DFT results

| formula | space group | system | functional | VBM depth below vacuum [eV] |
|---|---|---|---|---|
| rhombohedral ordered Cd0.5Zn0.5Te | R3m | (11-20)-oriented surface, 6.8 Å thick | PBE | 5.27 |
| SiO2 | - | (110) film, about 11 Å thick | PBEsol | 8.17 |